Calculated properties

## polar orthorhombic (Pca21) Hf0.25Zr0.75O2 with Ge on 3.12% of the cation sites, stress-free, one quasi-random Zr24Hf7GeO64 cell, uniform polarization reversal with oxygen crossing the cation planes, through Pbcm
DFT-LDA results
remark: not checked against measurements
switching barrier: 139.2 meV per formula unit
energy of the reversed state relative to the start, with the dopants left in place: -0.1 meV per formula unit
spontaneous polarization (half the charge switched along c): 70.5 μC/cm²

## Pca2₁ Hf₀.₅Zr₀.₅O₂ with 3.12% Ba on cation sites, compensated by vacancies on 1.56% of O sites, (001) film at 0% biaxial strain, one quasi-random Zr16Hf15BaO63 cell, uniform polarization reversal with the polar and spacer layers swapping roles
r2SCAN+rVV10 results
remark: not checked against measurements
switching barrier: 67.5 meV per formula unit
energy of the reversed state relative to the start, with the dopants left in place: 28.4 meV per formula unit
spontaneous polarization (half the charge switched along c): 49.0 μC/cm²

## Pca2₁ HfO₂ with 12.5% Sc on cation sites, compensated by vacancies on 3.12% of O sites, (001) film at +2% biaxial strain, one quasi-random Hf28Sc4O62 cell, uniform polarization reversal with oxygen crossing the cation planes, through Pbcm
r2SCAN meta-GGA results
remark: not checked against measurements; includes an atom's hop to another site
switching barrier: 176.6 meV per formula unit
energy of the reversed state relative to the start, with the dopants left in place: 12.5 meV per formula unit
spontaneous polarization (half the charge switched along c): 70.9 μC/cm²

## polar orthorhombic (Pca21) HfO2 with Si on 3.12% of the cation sites and Ti on 3.12% of the cation sites, stress-free, one quasi-random Hf30SiTiO64 cell, uniform polarization reversal through the tetragonal structure
DFT (PBEsol) results
remark: not checked against measurements; the tetragonal structure is distorted
switching barrier: 49.8 meV per formula unit
energy of the reversed state relative to the start, with the dopants left in place: 5.5 meV per formula unit
spontaneous polarization (half the charge switched along c): 50.1 μC/cm²

## polar orthorhombic (Pca21) ZrO₂ with Ca on 6.25% of the cation sites and Mo on 6.25% of the cation sites, stress-free, one quasi-random Zr28Ca2Mo2O64 cell, uniform polarization reversal with oxygen crossing the cation planes, through Pbcm
DFT-LDA results
remark: not checked against measurements
switching barrier: 115.0 meV per formula unit
energy of the reversed state relative to the start, with the dopants left in place: 1.5 meV per formula unit
spontaneous polarization (half the charge switched along c): 66.5 μC/cm²

## Pca2₁ HfO₂ with 6.25% Sc on cation sites, compensated by vacancies on 1.56% of O sites, (111) film at +2% biaxial strain, one quasi-random Hf30Sc2O63 cell, lowest unconstrained path found for polarization reversal in 32 formula units
r2SCAN+rVV10 results
remark: not checked against measurements; the path passes a structure below both polar states
switching barrier: 26.2 meV per formula unit

## wurtzite Al0.75Sc0.25N with Zr on 6.25% of the cation sites and compensating vacancies on 2.08% of the cation sites, (0001) film at -3% biaxial strain, one quasi-random Al32Sc12Zr3N48 cell, lowest unconstrained path found for polarization reversal in 48 formula units
DFT-LDA results
remark: not checked against measurements
switching barrier: 76.4 meV per formula unit

## polar orthorhombic (Pca21) HfO₂ with Ca on 6.25% of the cation sites and Ta on 12.5% of the cation sites, stress-free, one quasi-random Hf26Ta4Ca2O64 cell, uniform polarization reversal through the tetragonal structure
DFT (PBEsol) results
remark: not checked against measurements
switching barrier: 64.3 meV per formula unit
energy of the reversed state relative to the start, with the dopants left in place: -13.5 meV per formula unit
spontaneous polarization (half the charge switched along c): 53.5 μC/cm²

## carbon-doped polar orthorhombic Hf₀.₅Zr₀.₅O₂ (space group Pca2_1), C on 1.56% of anion sites, compensating V_O on 1.56% of O sites, stress-free, one quasi-random Hf16Zr16CO62 cell, lowest unconstrained path found for polarization reversal in 32 formula units
DFT-LDA results
remark: not checked against measurements
switching barrier: 26.6 meV per formula unit

## Pca2₁ HfO₂ with 12.5% Gd on cation sites, compensated by vacancies on 3.12% of O sites, (001) film at -2% biaxial strain, one quasi-random Hf28Gd4O62 cell, uniform polarization reversal with oxygen crossing the cation planes, through Pbcm
DFT-LDA results
remark: not checked against measurements
switching barrier: 185.5 meV per formula unit
energy of the reversed state relative to the start, with the dopants left in place: 25.1 meV per formula unit
spontaneous polarization (half the charge switched along c): 72.9 μC/cm²

## Ca and Zr co-doped wurtzite AlN (8.33% and 8.33% of cation sites, respectively), (0001) film at +2% biaxial strain, one quasi-random Al40Ca4Zr4N48 cell, uniform polarization reversal through the layered hexagonal structure
HSE06 on r2SCAN+rVV10 geometries results
remark: not checked against measurements
switching barrier: 234.4 meV per formula unit

## ZrO₂ (orthorhombic, Pca21, polar) with 1.56% of the anions replaced by N and 1.56% by F, stress-free, Zr32O62NF cell, uniform polarization reversal with the polar and spacer layers swapping roles
r2SCAN meta-GGA results
remark: not checked against measurements
switching barrier: 52.4 meV per formula unit
energy of the reversed state relative to the start, with the dopants left in place: 25.3 meV per formula unit
spontaneous polarization (half the charge switched along c): 50.5 μC/cm²

## wurtzite AlN with In on 8.33% of the cation sites and Lu on 8.33% of the cation sites, stress-free, one quasi-random Al40In4Lu4N48 cell, lowest unconstrained path found for polarization reversal in 48 formula units
DFT-LDA results
remark: not checked against measurements
switching barrier: 87.2 meV per formula unit

## In-doped wurtzite ZnO with In on 8.33% of cation sites and charge-compensating vacancies on 4.17% of cation sites, stress-free, one quasi-random Zn42In4O48 cell, uniform polarization reversal through the layered hexagonal structure
DFT-LDA results
remark: not checked against measurements
switching barrier: 81.6 meV per formula unit
energy of the reversed state relative to the start, with the dopants left in place: -4.5 meV per formula unit
spontaneous polarization (half the charge switched along c): 80.4 μC/cm²

## Pca2₁ HfO₂ with 6.25% Mg on cation sites, compensated by vacancies on 3.12% of O sites, (111) film at +2% biaxial strain, one quasi-random Hf30Mg2O62 cell, uniform polarization reversal with the polar and spacer layers swapping roles
DFT (PBEsol) results
remark: not checked against measurements; another path to the same state is lower
switching barrier: 78.6 meV per formula unit

## Mg and Hf co-doped wurtzite Al₀.₆₇Sc₀.₃₃N (4.17% and 4.17% of cation sites, respectively), stress-free, one quasi-random Al28Sc16Hf2Mg2N48 cell, uniform polarization reversal through the layered hexagonal structure
r2SCAN meta-GGA results
remark: not checked against measurements; probably an upper bound
switching barrier: 62.1 meV per formula unit